{"formula": "orthorhombic La2SeS2", "sg": "Cmc2_1, no. 36", "xc": "r2SCAN+rVV10", "S 3p-band center vs. VBM (occupied states) [eV]": -2.35}